formula  symmetry  system  method  remark  result
4H-silicon carbide  P6₃mc, #186  pair made of an Al substitutional on Si and a F substitutional on C, ground-state structure at each charge state q  DD-r2SCAN  not checked against measurements  Ω_rel for q = +2 with E_F at the valence-band maximum 6.4 Å3; relaxation volume in charge state +2 with the Fermi level at the conduction band minimum 7.3 Å3; strain derivative of the defect formation energy, dE_f/dε, for biaxial tension in the (001) plane, q = +2, E_F at the VBM -214 meV/%; minimum ∂E_form/∂ε over orientations, uniaxial tension along [100] with lateral relaxation, charge state +2, Fermi level at E_v -112 meV/%; max. dE_f/dε over orientations (uniaxial stress ∥ [100], tensile ε > 0, q = +2, E_F = E_VBM) -60 meV/%
monoclinic hafnium oxide  -  pair made of a Si substitutional on Hf and a Ti substitutional on Hf, ground-state structure at each charge state q  DFT (r2SCAN)  not checked against measurements  V_rel (q = 0) -3.3 Å3; biaxial strain coefficient of the formation energy, (001) plane, tensile strain positive, charge state q = 0 177 meV/%; dE_f/dε (uniaxial stress ∥ [100], tensile ε > 0, q = 0) -8 meV/%
α-Al2O3  R-3c  N on O's site next to Zr on Al's site, in its lowest form at each charge  DD-r2SCAN  not checked against measurements  V_rel (q = 0) 12.3 Å3; biaxial strain coefficient of the formation energy, (001) plane, tensile strain positive, charge state q = 0 -373 meV/%; rate of change of the formation energy with uniaxial-stress tensile strain along [100], q = 0, lowest value over orientations -137 meV/%; maximum ∂E_form/∂ε over orientations, uniaxial tension along [100] with lateral relaxation, charge state 0 -124 meV/%
cubic gallium arsenide  -  Ir substitutional on Ga, ground-state structure at each charge state q  hybrid DFT (HSE06)  the spin is unsure  V_rel (q = 0) -2.6 Å3; minimum dE_f/dε over defect orientations for biaxial tensile strain in the (001) plane, charge state 0 -55 meV/%; maximum dE_f/dε over defect orientations for biaxial tensile strain in the (001) plane, charge state 0 48 meV/%; rate of change of the formation energy with uniaxial-stress tensile strain along [110], q = 0, lowest value over orientations -27 meV/%; maximum ∂E_form/∂ε over orientations, uniaxial tension along [110] with lateral relaxation, charge state 0 23 meV/%
wurtzite GaN  P63mc  Fe on Ga's site next to interstitial Be, in its lowest form at each charge  DFT (r2SCAN)  not checked against measurements  Ω_rel for q = +1 with E_F at the valence-band maximum 7.2 Å3; relaxation volume in charge state +1 with the Fermi level at the conduction band minimum 12.9 Å3; strain derivative of the defect formation energy, dE_f/dε, for biaxial tension in the (001) plane, q = +1, E_F at the VBM -94 meV/%; minimum ∂E_form/∂ε over orientations, uniaxial tension along [100] with lateral relaxation, charge state +1, Fermi level at E_v -33 meV/%; max. dE_f/dε over orientations (uniaxial stress ∥ [100], tensile ε > 0, q = +1, E_F = E_VBM) -32 meV/%
monoclinic ZrO2  P21/c  C on O's site next to Ti on Zr's site, in its lowest form at each charge  hybrid DFT (HSE06)  not checked against measurements  Ω_rel for q = +2 with E_F at the valence-band maximum -2.6 Å3; relaxation volume in charge state +2 with the Fermi level at the conduction band minimum -3.8 Å3; strain derivative of the defect formation energy, dE_f/dε, for biaxial tension in the (001) plane, q = +2, E_F at the VBM 83 meV/%; formation energy strain slope, uniaxial tension ∥ [100], q = +2, E_F − E_VBM = 0 14 meV/%
rutile GeO2  P42/mnm  Tc on Ge's site, in its lowest form at each charge  DFT (r2SCAN)  not checked against measurements  Ω_rel for q = +1 with E_F at the valence-band maximum 4.8 Å3; relaxation volume in charge state +1 with the Fermi level at the conduction band minimum 13.0 Å3
wurtzite AlN  P63mc  C on N's site next to Hf on Al's site, in its lowest form at each charge  hybrid DFT (HSE06)  not checked against measurements  V_rel (q = 0) 11.1 Å3; biaxial strain coefficient of the formation energy, (001) plane, tensile strain positive, charge state q = 0 -313 meV/%; dE_f/dε (uniaxial stress ∥ [100], tensile ε > 0, q = 0) -111 meV/%
Al₃Y  P6₃/mmc, #194  pair made of interstitial O and a missing Y atom  DFT (r2SCAN)  -  ΔV_rel, 288-site supercell -8.8 Å3; d_min(defect–Al) 1.88 Å; offset of the O atom from the centre of the vacant lattice site 2.32 Å; Bader charge of the O defect atom -1.85 e
beta-gallium oxide  -  pair made of a Be substitutional on Ga and a Ge substitutional on Ga, ground-state structure at each charge state q  DD-r2SCAN  not checked against measurements  V_rel (q = 0) -8.5 Å3; biaxial strain coefficient of the formation energy, (001) plane, tensile strain positive, charge state q = 0 128 meV/%; dE_f/dε (uniaxial stress ∥ [100], tensile ε > 0, q = 0) 10 meV/%
cubic yttrium oxide  Ia3̄, #206  interstitial As, lowest-energy structure on the migration pathway  DFT (r2SCAN)  not checked against measurements  Ω_rel for q = +3 with E_F at the valence-band maximum 12.3 Å3; relaxation volume in charge state +3 with the Fermi level at the conduction band minimum 25.4 Å3
alpha-beryllium oxide  -  interstitial Ni, lowest-energy structure on the migration pathway  DFT (r2SCAN)  a rival form or path lies close; not checked against measurements  V_rel (q = 0) 17.2 Å3
c-boron nitride  -  interstitial Ni, lowest-energy structure on the migration pathway  DFT (r2SCAN)  a rival form or path lies close; not checked against measurements  Ω_rel for q = +2 with E_F at the valence-band maximum 14.4 Å3; relaxation volume in charge state +2 with the Fermi level at the conduction band minimum 15.5 Å3
zinc-blende ZnSe  -  N substitutional on Se, ground-state structure at each charge state q  DD-r2SCAN  not checked against measurements  Ω_rel for q = -1 with E_F at the valence-band maximum -29.2 Å3; relaxation volume in charge state -1 with the Fermi level at the conduction band minimum -40.4 Å3; strain derivative of the defect formation energy, dE_f/dε, for biaxial tension in the (001) plane, q = -1, E_F at the VBM 100 meV/%; formation energy strain slope, uniaxial tension ∥ [110], q = -1, E_F − E_VBM = 0 51 meV/%
cubic Sc2O3  Ia-3  N on O's site next to interstitial H, in its lowest form at each charge  DFT (r2SCAN)  the pair may not be bound; not checked against measurements  Ω_rel for q = -2 with E_F at the valence-band maximum 7.4 Å3; relaxation volume in charge state -2 with the Fermi level at the conduction band minimum 4.7 Å3; lower bound over defect orientations of the formation energy change per unit tensile biaxial strain in the (001) plane, charge -2, Fermi level at VBM -96 meV/%; biaxial strain coefficient of the defect formation energy ((001) plane, tensile positive), highest value over all orientations, charge state -2, Fermi energy at the valence-band edge -91 meV/%; minimum ∂E_form/∂ε over orientations, uniaxial tension along [110] with lateral relaxation, charge state -2, Fermi level at E_v -54 meV/%; max. dE_f/dε over orientations (uniaxial stress ∥ [110], tensile ε > 0, q = -2, E_F = E_VBM) -16 meV/%
zinc-blende ZnS  F4̄3m, #216  Pb substitutional on Zn, ground-state structure at each charge state q  DD-r2SCAN  not checked against measurements  Ω_rel for q = +1 with E_F at the valence-band maximum 22.0 Å3; relaxation volume in charge state +1 with the Fermi level at the conduction band minimum 31.8 Å3; strain derivative of the defect formation energy, dE_f/dε, for biaxial tension in the (001) plane, q = +1, E_F at the VBM -88 meV/%; formation energy strain slope, uniaxial tension ∥ [110], q = +1, E_F − E_VBM = 0 -45 meV/%